Computed values

* amorphous Si2N2O with 1.7 NH2, 3.4 OH and 3.4 NH per nm², reaction O-H* + Si3H8 → O-SiH2(SiH3)* + SiH4, 1.18 nm² cell: r²SCAN+rVV10 (remark: its edge-sharing tetrahedra may be unusually reactive; one patch of a glass that a learned potential made; the slab has a lower form) length of the new Si-O bond in the product 1.63 Å
* amorphous Al2O3 with 7.2 OH per nm², MoCl5 adsorbed on a full inhibitor layer of 1,2,4-triazole (bound by triazole + OH* → C2H2N3* + H2O; 2.7 per nm²), 1.11 nm² cell, gas at 10 Pa: transition-state theory on HSE06-D3(BJ)//r²SCAN+rVV10 (remark: not checked against measurements; one patch of a glass that a learned potential made; the slab has a lower form; with estimated vibrations) log10 of the equilibrium fractional coverage by the intact molecule, ignoring reactions (400 °C) -0.7
* fluorine incorporated in place of oxygen in an amorphous oxide of In, Ga and Zn in the atomic ratio 3:1:1, charge state +1, F⁻ ion bound to Ga (1.90 Å), In (2.18 Å) and In (2.53 Å): DFT (r2SCAN) (remark: a learned potential made the glass) highest harmonic wavenumber of the defect's atoms, with the host held 423 cm-1, Bader charge of that F -0.78 e
* amorphous In₂O₃ (a-In₂O₃), O atom (bonded to 4 In; 3.51 Å from the defect) at interstitial H (charge -1; as a hydroxyl; nearest metals In at 2.7 Å, In at 2.9 Å, In at 2.9 Å, In at 3.0 Å and In at 3.2 Å): HSE06 on r²SCAN geometries (remark: such values missed their lab check; a learned potential made the glass; the structure isn't a minimum in HSE06; it may ionize in a larger cell; metals trap two of the electrons, and in HSE06 such forms are almost never as stable as charge +1; includes a lasting rearrangement of the glass) quadrupole coupling C_Q of ¹⁷O 1.37 MHz
* bare siloxane-terminated α-quartz SiO₂(0001), reaction H2O → OH* + H* (dissociative adsorption), cell area 1.44 nm²: r²SCAN+rVV10 (remark: the saddle covers only part of the step; charges from the smooth valence density) Bader charge of the reacting Si atom at the transition state 3.26 e, Bader charge of the reacting H atom at the transition state 0.70 e
* indium gallium zinc oxide (InGaZnO₄) [No. 10], iridium incorporated on the gallium sublattice, Ga and Zn ordered in rows, charge +3, spin 1/2, about Cs symmetry, nucleus: Ga with 4 O at 1.85 to 1.94 Å, 3.24 Å from the atom with the most spin: r²SCAN on HSE06 geometries (remark: the isotropic part lacks core polarization; in a test radical the isotropic part was over 25% off the all-electron value) isotropic ⁶⁹Ga hyperfine coupling a -5.29 MHz, axial ⁶⁹Ga hyperfine coupling b (A∥ = a + 2b) 0.24 MHz
* gas-phase dissociation SiI(OMe)3 → Si(OMe)3 + I: r²SCAN-D4//ωB97X-D3(BJ) (remark: not checked against measurements) bond dissociation energy at 0 K 3.48 eV
* moly disilicide (MoSi₂), (4 3 -1)-oriented surface, C11b structure, unreconstructed, vicinal to (110), third lowest-energy edge termination in PBEsol at midway chemical potentials, whose least coordinated atom is Mo with 5 neighbours, with 1 fewer Si atom per period than the crystal and its terraces would have: r²SCAN+rVV10 on rescaled PBEsol geometries (remark: not checked against measurements) surface energy (chemical potentials midway between the pure elements' limits) 2.9 J/m²
* ring opening of adsorbed cyclo[C(CH₃)(O)CHCHCHCHCH] to CH₃C(O)CHCHCHCHCH* on Mo(110): r²SCAN+rVV10//rev-vdW-DF2 (remark: not checked against measurements) reaction energy (each species adsorbed separately) -0.55 eV
* gas-phase DI channel e⁻ + AsHBr → 2e⁻ + AsBr⁺ + H: CCSD(T)//ωB97X-D3(BJ) (remark: not checked against measurements) thermochemical threshold energy at 0 K 11.47 eV
* a-InGaO (In:Ga = 1:5), Ga atom (bonded to 5 O; 4.00 Å from the defect) at an O vacancy holding one H (charge -1; as H on metal; the missing O was bonded to 3 Ga; nearest metals Ga at 1.6 Å, In at 1.8 Å, Ga at 2.1 Å, Ga at 3.1 Å and Ga at 3.4 Å): HSE06 on r²SCAN geometries (remark: such values missed their lab check; a learned potential made the glass; metals trap two of the electrons, and in HSE06 such forms are almost never as stable as charge +1; the sign means little, as η is near 1) quadrupole coupling C_Q of ⁷¹Ga -12.8 MHz
* Al-doped rutile TiO₂ with 2 Al replacing Ti and 1 O vacancy per 8 formula units, lowest-energy configuration found, (100) film coherently strained to RuO₂, space group P1: r²SCAN+rVV10 (remark: not checked against measurements; functionals give different space groups) share of O in the valence band edge 0.98, share of Ti in the conduction band edge 0.91, share of O in the conduction band edge 0.09
* one Cu atom replacing one Si atom 0.4 Å under the Si-terminated (021) face of ZrSi₂, axes c < a < b, Cu relaxes off the site: BEEF-vdW on rescaled rev-vdW-DF2 geometries (remark: the same calculation in rev-vdW-DF2 missed its lab check on pure metals) substitution energy (Cu taken from solid Cu, Si returned to solid Si) 0.08 eV, segregation energy (from the like site 5.3 Å deep, negative if this site is favored) -0.89 eV
* gas-phase reaction RhCp(CO)(py) → RhCp(py) + CO, py: pyridine: ωB97M(2)//PBE0-D3(BJ) (remark: not checked against measurements) bond dissociation enthalpy at 298 K 115.0 kJ/mol
* Si(111) capped by a monolayer of H, one on each topmost Si, etch step (*Si)SiH2Cl + H2O(g) → *SiH + SiH2Cl(OH)(g) (H2O breaking the last Si-Si back bond), 1.15 nm² supercell: r²SCAN+rVV10 length of the new Si-H bond in the product 1.50 Å
* La-doped wurtzite Al₀.₇₅Sc₀.₂₅N with La on 16.7% of cation sites, film orientation (0001), -2% biaxial strain, single quasi-random Al₂₈Sc₁₂La₈N₄₈ supercell, mono-domain: r²SCAN+rVV10 (remark: not checked against measurements) elastic constant C11 222 GPa, elastic constant C12 138 GPa, elastic constant C13 116 GPa, elastic constant C33 250 GPa, elastic constant C44 54 GPa